Calculated properties

Within r2SCAN+SOC + Boltzmann transport with a constant mean free path, A15 Zr₃Au [Pm3̄n] (r2SCAN structure) (remark: not checked against measurements) is found to have a three-axis-averaged transverse orbital Δρ/ρ(0) at Bℓ = 100 T nm (ℓ the mean free path) of 1.5 %, a three-axis-averaged transverse orbital Δρ/ρ(0) at Bℓ = 1000 T nm (ℓ the mean free path) of 46 %, an orbital Δρ/ρ (B ∥ I, three-axis average, Bℓ = 100 T nm) of 0.65 % and an orbital Δρ/ρ (B ∥ I, three-axis average, Bℓ = 1000 T nm) of 9.5 %.

Within r2SCAN + Boltzmann transport with a constant mean free path, hexagonal CaRh₆As₄ [P6̄m2] (r2SCAN structure) (remark: not checked against measurements) is found to have a three-axis-averaged transverse orbital Δρ/ρ(0) at Bℓ = 100 T nm (ℓ the mean free path) of 1.4 %, a three-axis-averaged transverse orbital Δρ/ρ(0) at Bℓ = 1000 T nm (ℓ the mean free path) of 43 %, an orbital Δρ/ρ (B ∥ I, three-axis average, Bℓ = 100 T nm) of 0.85 % and an orbital Δρ/ρ (B ∥ I, three-axis average, Bℓ = 1000 T nm) of 17 %.

NaCl-type silver(I) fluoride (r2SCAN structure) was studied in r2SCAN + Boltzmann transport with a constant mean free path (remark: not checked against measurements; its Fermi surface is small, so slight doping could change this greatly; it has a gap, or nearly one, in some functional, so may be no metal; the lattice has imaginary phonons at 295 K in one or more functionals), where its three-axis-averaged transverse orbital Δρ/ρ(0) at Bℓ = 100 T nm (ℓ the mean free path) equals 2.2 %, its three-axis-averaged transverse orbital Δρ/ρ(0) at Bℓ = 1000 T nm (ℓ the mean free path) equals 81 %, its orbital Δρ/ρ (B ∥ I, three-axis average, Bℓ = 100 T nm) equals 0.12 % and its orbital Δρ/ρ (B ∥ I, three-axis average, Bℓ = 1000 T nm) equals 1.3 %.

Within PBEsol + Boltzmann transport with a constant mean free path, monoclinic Ni₃Sn₄ [C2/m] (r2SCAN structure, axes b < c < a) (remark: not checked against measurements) is found to have a three-axis-averaged transverse orbital Δρ/ρ(0) at Bℓ = 100 T nm (ℓ the mean free path) of 1.6 %, a three-axis-averaged transverse orbital Δρ/ρ(0) at Bℓ = 1000 T nm (ℓ the mean free path) of 45 %, an orbital Δρ/ρ (B ∥ I, three-axis average, Bℓ = 100 T nm) of 0.87 % and an orbital Δρ/ρ (B ∥ I, three-axis average, Bℓ = 1000 T nm) of 24 %.

orthorhombic NbOsTe₄ [Pmn2₁] (r2SCAN structure, axes a < b < c) was studied in r2SCAN+SOC + Boltzmann transport with a constant mean free path (remark: not checked against measurements; without dispersion, so weakly bound layers or chains may lie too far apart), where its three-axis-averaged transverse orbital Δρ/ρ(0) at Bℓ = 100 T nm (ℓ the mean free path) equals 3.7 %, its three-axis-averaged transverse orbital Δρ/ρ(0) at Bℓ = 1000 T nm (ℓ the mean free path) equals 110 %, its orbital Δρ/ρ (B ∥ I, three-axis average, Bℓ = 100 T nm) equals 1.1 % and its orbital Δρ/ρ (B ∥ I, three-axis average, Bℓ = 1000 T nm) equals 14 %.

Within LAK + Boltzmann transport with a constant mean free path, CrB-type niobium monoboride [Cmcm] (r2SCAN structure, axes c < a < b) (remark: not checked against measurements) is found to have a three-axis-averaged transverse orbital Δρ/ρ(0) at Bℓ = 100 T nm (ℓ the mean free path) of 1.3 %, a three-axis-averaged transverse orbital Δρ/ρ(0) at Bℓ = 1000 T nm (ℓ the mean free path) of 48 %, an orbital Δρ/ρ (B ∥ I, three-axis average, Bℓ = 100 T nm) of 0.87 % and an orbital Δρ/ρ (B ∥ I, three-axis average, Bℓ = 1000 T nm) of 28 %.

Within LAK + Boltzmann transport with a constant mean free path, TaPd [P4/nmm] (r2SCAN structure) (remark: not checked against measurements) is found to have a three-axis-averaged transverse orbital Δρ/ρ(0) at Bℓ = 100 T nm (ℓ the mean free path) of 0.61 %, a three-axis-averaged transverse orbital Δρ/ρ(0) at Bℓ = 1000 T nm (ℓ the mean free path) of 23 %, an orbital Δρ/ρ (B ∥ I, three-axis average, Bℓ = 100 T nm) of 0.20 % and an orbital Δρ/ρ (B ∥ I, three-axis average, Bℓ = 1000 T nm) of 8.5 %.

Within HSE06 + Boltzmann transport with a constant mean free path, CsCl-type LuZn (r2SCAN structure) (remark: not checked against measurements) is found to have a three-axis-averaged transverse orbital Δρ/ρ(0) at Bℓ = 100 T nm (ℓ the mean free path) of 1.3 %, a three-axis-averaged transverse orbital Δρ/ρ(0) at Bℓ = 1000 T nm (ℓ the mean free path) of 22 %, an orbital Δρ/ρ (B ∥ I, three-axis average, Bℓ = 100 T nm) of 0.25 % and an orbital Δρ/ρ (B ∥ I, three-axis average, Bℓ = 1000 T nm) of 5.2 %.

tetragonal CaCu₄P₂ [P4₂/mnm] (r2SCAN structure) was studied in PBEsol + Boltzmann transport with a constant mean free path (remark: not checked against measurements), where its three-axis-averaged transverse orbital Δρ/ρ(0) at Bℓ = 100 T nm (ℓ the mean free path) equals 1.7 %, its three-axis-averaged transverse orbital Δρ/ρ(0) at Bℓ = 1000 T nm (ℓ the mean free path) equals 40 %, its orbital Δρ/ρ (B ∥ I, three-axis average, Bℓ = 100 T nm) equals 1.1 % and its orbital Δρ/ρ (B ∥ I, three-axis average, Bℓ = 1000 T nm) equals 22 %.

rhombohedral ordered Mg₀.₇₅Hg₀.₂₅ [R32] (r2SCAN structure) was studied in r2SCAN+SOC + Boltzmann transport with a constant mean free path (remark: not checked against measurements), where its three-axis-averaged transverse orbital Δρ/ρ(0) at Bℓ = 100 T nm (ℓ the mean free path) equals 8.6 %, its three-axis-averaged transverse orbital Δρ/ρ(0) at Bℓ = 1000 T nm (ℓ the mean free path) equals 150 %, its orbital Δρ/ρ (B ∥ I, three-axis average, Bℓ = 100 T nm) equals 4.5 % and its orbital Δρ/ρ (B ∥ I, three-axis average, Bℓ = 1000 T nm) equals 56 %.

ScGe [Cmcm] (r2SCAN structure, axes c < a < b) was studied in r2SCAN+SOC + Boltzmann transport with a constant mean free path (remark: not checked against measurements), where its three-axis-averaged transverse orbital Δρ/ρ(0) at Bℓ = 100 T nm (ℓ the mean free path) equals 0.67 %, its three-axis-averaged transverse orbital Δρ/ρ(0) at Bℓ = 1000 T nm (ℓ the mean free path) equals 27 %, its orbital Δρ/ρ (B ∥ I, three-axis average, Bℓ = 100 T nm) equals 0.31 % and its orbital Δρ/ρ (B ∥ I, three-axis average, Bℓ = 1000 T nm) equals 13 %.

Within r2SCAN + Boltzmann transport with a constant mean free path, tetragonal Pd₅TlP [P4/mmm] (r2SCAN structure) (remark: not checked against measurements) is found to have a three-axis-averaged transverse orbital Δρ/ρ(0) at Bℓ = 100 T nm (ℓ the mean free path) of 1.1 %, a three-axis-averaged transverse orbital Δρ/ρ(0) at Bℓ = 1000 T nm (ℓ the mean free path) of 39 %, an orbital Δρ/ρ (B ∥ I, three-axis average, Bℓ = 100 T nm) of 0.26 % and an orbital Δρ/ρ (B ∥ I, three-axis average, Bℓ = 1000 T nm) of 9.6 %.

Within LAK + Boltzmann transport with a constant mean free path, C40 tantalum disilicide [P6₂22] (r2SCAN structure) (remark: not checked against measurements) is found to have a three-axis-averaged transverse orbital Δρ/ρ(0) at Bℓ = 100 T nm (ℓ the mean free path) of 0.69 %, a three-axis-averaged transverse orbital Δρ/ρ(0) at Bℓ = 1000 T nm (ℓ the mean free path) of 26 %, an orbital Δρ/ρ (B ∥ I, three-axis average, Bℓ = 100 T nm) of 0.48 % and an orbital Δρ/ρ (B ∥ I, three-axis average, Bℓ = 1000 T nm) of 17 %.

cubic Sr₂Rh [Fm3̄m] (r2SCAN structure) was studied in LAK + Boltzmann transport with a constant mean free path (remark: not checked against measurements; the lattice has imaginary phonons at 295 K in one or more functionals), where its three-axis-averaged transverse orbital Δρ/ρ(0) at Bℓ = 100 T nm (ℓ the mean free path) equals 0.38 %, its three-axis-averaged transverse orbital Δρ/ρ(0) at Bℓ = 1000 T nm (ℓ the mean free path) equals 23 %, its orbital Δρ/ρ (B ∥ I, three-axis average, Bℓ = 100 T nm) equals 0.62 % and its orbital Δρ/ρ (B ∥ I, three-axis average, Bℓ = 1000 T nm) equals 27 %.

tetragonal Nb₄NiSi [P4/mcc] (r2SCAN structure) was studied in PBEsol + Boltzmann transport with a constant mean free path (remark: not checked against measurements), where its three-axis-averaged transverse orbital Δρ/ρ(0) at Bℓ = 100 T nm (ℓ the mean free path) equals 4.0 %, its three-axis-averaged transverse orbital Δρ/ρ(0) at Bℓ = 1000 T nm (ℓ the mean free path) equals 81 %, its orbital Δρ/ρ (B ∥ I, three-axis average, Bℓ = 100 T nm) equals 1.7 % and its orbital Δρ/ρ (B ∥ I, three-axis average, Bℓ = 1000 T nm) equals 25 %.

EuGe2-type strontium digermanide (r2SCAN structure) was studied in PBEsol + Boltzmann transport with a constant mean free path (remark: not checked against measurements), where its three-axis-averaged transverse orbital Δρ/ρ(0) at Bℓ = 100 T nm (ℓ the mean free path) equals 2.6 %, its three-axis-averaged transverse orbital Δρ/ρ(0) at Bℓ = 1000 T nm (ℓ the mean free path) equals 110 %, its orbital Δρ/ρ (B ∥ I, three-axis average, Bℓ = 100 T nm) equals 1.1 % and its orbital Δρ/ρ (B ∥ I, three-axis average, Bℓ = 1000 T nm) equals 33 %.

Within HSE06 + Boltzmann transport with a constant mean free path, Li2PdAl [F-43m] (r2SCAN structure) (remark: not checked against measurements) is found to have a three-axis-averaged transverse orbital Δρ/ρ(0) at Bℓ = 100 T nm (ℓ the mean free path) of 0.46 %, a three-axis-averaged transverse orbital Δρ/ρ(0) at Bℓ = 1000 T nm (ℓ the mean free path) of 18 %, an orbital Δρ/ρ (B ∥ I, three-axis average, Bℓ = 100 T nm) of 0.17 % and an orbital Δρ/ρ (B ∥ I, three-axis average, Bℓ = 1000 T nm) of 5.9 %.

Nb5Ga3 [I4/mcm] (r2SCAN structure) was studied in r2SCAN+SOC + Boltzmann transport with a constant mean free path (remark: not checked against measurements), where its three-axis-averaged transverse orbital Δρ/ρ(0) at Bℓ = 100 T nm (ℓ the mean free path) equals 3.3 %, its three-axis-averaged transverse orbital Δρ/ρ(0) at Bℓ = 1000 T nm (ℓ the mean free path) equals 70 %, its orbital Δρ/ρ (B ∥ I, three-axis average, Bℓ = 100 T nm) equals 1.6 % and its orbital Δρ/ρ (B ∥ I, three-axis average, Bℓ = 1000 T nm) equals 22 %.

hexagonal Nb₅Si₃B [P6₃/mcm] (r2SCAN structure) was studied in LAK + Boltzmann transport with a constant mean free path (remark: not checked against measurements), where its three-axis-averaged transverse orbital Δρ/ρ(0) at Bℓ = 100 T nm (ℓ the mean free path) equals 4.5 %, its three-axis-averaged transverse orbital Δρ/ρ(0) at Bℓ = 1000 T nm (ℓ the mean free path) equals 86 %, its orbital Δρ/ρ (B ∥ I, three-axis average, Bℓ = 100 T nm) equals 2.4 % and its orbital Δρ/ρ (B ∥ I, three-axis average, Bℓ = 1000 T nm) equals 30 %.

hexagonal LuCd₂ [P6/mmm] (r2SCAN structure) was studied in PBEsol + Boltzmann transport with a constant mean free path (remark: not checked against measurements; the lattice has imaginary phonons at 295 K in one or more functionals), where its three-axis-averaged transverse orbital Δρ/ρ(0) at Bℓ = 100 T nm (ℓ the mean free path) equals 0.82 %, its three-axis-averaged transverse orbital Δρ/ρ(0) at Bℓ = 1000 T nm (ℓ the mean free path) equals 21 %, its orbital Δρ/ρ (B ∥ I, three-axis average, Bℓ = 100 T nm) equals 0.37 % and its orbital Δρ/ρ (B ∥ I, three-axis average, Bℓ = 1000 T nm) equals 9.2 %.

Within r2SCAN + Boltzmann transport with a constant mean free path, tetragonal LaRu₂P₂ [I4/mmm] (r2SCAN structure) (remark: not checked against measurements) is found to have a three-axis-averaged transverse orbital Δρ/ρ(0) at Bℓ = 100 T nm (ℓ the mean free path) of 0.38 %, a three-axis-averaged transverse orbital Δρ/ρ(0) at Bℓ = 1000 T nm (ℓ the mean free path) of 16 %, an orbital Δρ/ρ (B ∥ I, three-axis average, Bℓ = 100 T nm) of 0.18 % and an orbital Δρ/ρ (B ∥ I, three-axis average, Bℓ = 1000 T nm) of 8.3 %.

orthorhombic Ni₂GeP [Pbcm] (r2SCAN structure, axes c < b < a) was studied in PBEsol + Boltzmann transport with a constant mean free path (remark: not checked against measurements), where its three-axis-averaged transverse orbital Δρ/ρ(0) at Bℓ = 100 T nm (ℓ the mean free path) equals 4.8 %, its three-axis-averaged transverse orbital Δρ/ρ(0) at Bℓ = 1000 T nm (ℓ the mean free path) equals 84 %, its orbital Δρ/ρ (B ∥ I, three-axis average, Bℓ = 100 T nm) equals 2.7 % and its orbital Δρ/ρ (B ∥ I, three-axis average, Bℓ = 1000 T nm) equals 32 %.

Within LAK + Boltzmann transport with a constant mean free path, tetragonal SrPd₂As₂ [I4/mmm] (r2SCAN structure) (remark: not checked against measurements) is found to have a three-axis-averaged transverse orbital Δρ/ρ(0) at Bℓ = 100 T nm (ℓ the mean free path) of 0.53 %, a three-axis-averaged transverse orbital Δρ/ρ(0) at Bℓ = 1000 T nm (ℓ the mean free path) of 20 %, an orbital Δρ/ρ (B ∥ I, three-axis average, Bℓ = 100 T nm) of 0.19 % and an orbital Δρ/ρ (B ∥ I, three-axis average, Bℓ = 1000 T nm) of 8.8 %.

monoclinic Ba₃Cd₂As₄ [C2/m] (r2SCAN structure, axes b < c < a) was studied in r2SCAN+SOC + Boltzmann transport with a constant mean free path (remark: not checked against measurements; without dispersion, so weakly bound layers or chains may lie too far apart; its Fermi surface is small, so slight doping could change this greatly; it has a gap, or nearly one, in some functional, so may be no metal), where its three-axis-averaged transverse orbital Δρ/ρ(0) at Bℓ = 100 T nm (ℓ the mean free path) equals 7.0 %, its three-axis-averaged transverse orbital Δρ/ρ(0) at Bℓ = 1000 T nm (ℓ the mean free path) equals 170 %, its orbital Δρ/ρ (B ∥ I, three-axis average, Bℓ = 100 T nm) equals 3.6 % and its orbital Δρ/ρ (B ∥ I, three-axis average, Bℓ = 1000 T nm) equals 40 %.

Within r2SCAN+SOC + Boltzmann transport with a constant mean free path, Ni3Bi2Se2 [C2/m] (r2SCAN structure, axes c < b < a) (remark: not checked against measurements) is found to have a three-axis-averaged transverse orbital Δρ/ρ(0) at Bℓ = 100 T nm (ℓ the mean free path) of 1.3 %, a three-axis-averaged transverse orbital Δρ/ρ(0) at Bℓ = 1000 T nm (ℓ the mean free path) of 47 %, an orbital Δρ/ρ (B ∥ I, three-axis average, Bℓ = 100 T nm) of 0.64 % and an orbital Δρ/ρ (B ∥ I, three-axis average, Bℓ = 1000 T nm) of 18 %.

Within r2SCAN + Boltzmann transport with a constant mean free path, tetragonal Hf₃Ge₂ [P4/mbm] (r2SCAN structure) (remark: not checked against measurements) is found to have a three-axis-averaged transverse orbital Δρ/ρ(0) at Bℓ = 100 T nm (ℓ the mean free path) of 0.82 %, a three-axis-averaged transverse orbital Δρ/ρ(0) at Bℓ = 1000 T nm (ℓ the mean free path) of 27 %, an orbital Δρ/ρ (B ∥ I, three-axis average, Bℓ = 100 T nm) of 0.32 % and an orbital Δρ/ρ (B ∥ I, three-axis average, Bℓ = 1000 T nm) of 6.6 %.

hexagonal YMgAg [P6̄2m] (r2SCAN structure) was studied in LAK + Boltzmann transport with a constant mean free path (remark: not checked against measurements), where its three-axis-averaged transverse orbital Δρ/ρ(0) at Bℓ = 100 T nm (ℓ the mean free path) equals 2.1 %, its three-axis-averaged transverse orbital Δρ/ρ(0) at Bℓ = 1000 T nm (ℓ the mean free path) equals 46 %, its orbital Δρ/ρ (B ∥ I, three-axis average, Bℓ = 100 T nm) equals 1.2 % and its orbital Δρ/ρ (B ∥ I, three-axis average, Bℓ = 1000 T nm) equals 20 %.

Within PBEsol + Boltzmann transport with a constant mean free path, hexagonal thallium metal (Tl) [P6₃/mmc] (r2SCAN structure) (remark: not checked against measurements) is found to have a three-axis-averaged transverse orbital Δρ/ρ(0) at Bℓ = 100 T nm (ℓ the mean free path) of 1.4 %, a three-axis-averaged transverse orbital Δρ/ρ(0) at Bℓ = 1000 T nm (ℓ the mean free path) of 30 %, an orbital Δρ/ρ (B ∥ I, three-axis average, Bℓ = 100 T nm) of 0.66 % and an orbital Δρ/ρ (B ∥ I, three-axis average, Bℓ = 1000 T nm) of 12 %.

Al2CuMg [Cmcm] (r2SCAN structure, axes a < c < b) was studied in HSE06 + Boltzmann transport with a constant mean free path (remark: not checked against measurements), where its three-axis-averaged transverse orbital Δρ/ρ(0) at Bℓ = 100 T nm (ℓ the mean free path) equals 2.0 %, its three-axis-averaged transverse orbital Δρ/ρ(0) at Bℓ = 1000 T nm (ℓ the mean free path) equals 36 %, its orbital Δρ/ρ (B ∥ I, three-axis average, Bℓ = 100 T nm) equals 1.0 % and its orbital Δρ/ρ (B ∥ I, three-axis average, Bℓ = 1000 T nm) equals 17 %.

rhombohedral La₃Ir₂ [R3̄] (r2SCAN structure) was studied in LAK + Boltzmann transport with a constant mean free path (remark: not checked against measurements; the structure isn't fully relaxed), where its three-axis-averaged transverse orbital Δρ/ρ(0) at Bℓ = 100 T nm (ℓ the mean free path) equals 6.0 %, its three-axis-averaged transverse orbital Δρ/ρ(0) at Bℓ = 1000 T nm (ℓ the mean free path) equals 120 %, its orbital Δρ/ρ (B ∥ I, three-axis average, Bℓ = 100 T nm) equals 3.9 % and its orbital Δρ/ρ (B ∥ I, three-axis average, Bℓ = 1000 T nm) equals 67 %.

orthorhombic Lu₃Ir₃Ga₈ [Immm] (r2SCAN structure, axes a < b < c) was studied in LAK + Boltzmann transport with a constant mean free path (remark: not checked against measurements), where its three-axis-averaged transverse orbital Δρ/ρ(0) at Bℓ = 100 T nm (ℓ the mean free path) equals 3.6 %, its three-axis-averaged transverse orbital Δρ/ρ(0) at Bℓ = 1000 T nm (ℓ the mean free path) equals 91 %, its orbital Δρ/ρ (B ∥ I, three-axis average, Bℓ = 100 T nm) equals 1.7 % and its orbital Δρ/ρ (B ∥ I, three-axis average, Bℓ = 1000 T nm) equals 27 %.

Within HSE06 + Boltzmann transport with a constant mean free path, FeB-type hafnium monosilicide [Pnma] (r2SCAN structure, axes b < c < a) (remark: not checked against measurements) is found to have a three-axis-averaged transverse orbital Δρ/ρ(0) at Bℓ = 100 T nm (ℓ the mean free path) of 4.6 %, a three-axis-averaged transverse orbital Δρ/ρ(0) at Bℓ = 1000 T nm (ℓ the mean free path) of 140 %, an orbital Δρ/ρ (B ∥ I, three-axis average, Bℓ = 100 T nm) of 2.1 % and an orbital Δρ/ρ (B ∥ I, three-axis average, Bℓ = 1000 T nm) of 39 %.